Calculated properties

PBE run on P6Ta3V7 (space group P-62m, no. 189) finished: net magnetic moment μ = 0.00 μB per atom
PBEsol run on CaGdCuO4 (space group I4mm) finished: net magnetic moment μ = 1.00 μB per atom
r2SCAN+rVV10 run on NiO (space group Cmce), on the lattice of SnO finished: net magnetic moment μ = 1.00 μB per atom
PW91 run on Co7Ge4 (space group P-6m2, no. 187), +1.5% equibiaxial strain in (0001) finished: net magnetic moment μ = 0.31 μB per atom
RPBE run on MoNiSe6Sr2 (space group Fm-3m, no. 225) finished: net magnetic moment μ = 0.15 μB per atom
PW91 run on Cl6FeSc, 2D form, +2% in-plane biaxial strain finished: net magnetic moment μ = 0.62 μB per atom
LDA+U run on AlBi2O6Ru (space group I4/m, no. 87) finished: net magnetic moment μ = 0.10 μB per atom
PBEsol run on Co6MoW (space group P-6m2, no. 187), at p = 15 GPa finished: net magnetic moment μ = 0.13 μB per atom
PBEsol run on RuV2NbO8 (space group Cm), +0.75% uniaxial strain along [001] finished: net magnetic moment μ = 0.08 μB per atom
MS2 run on Mn (space group Im-3m, no. 229) finished: net magnetic moment μ = 0.00 μB per atom
HSE06 run on FeNa4O3 (space group Cc, no. 9), antiferromagnetic order between adjacent (001) planes finished: net magnetic moment μ = 0.00 μB per atom
PBE+U run on As2Cu4FeO10 (space group P-1, no. 2) finished: net magnetic moment μ = 0.12 μB per atom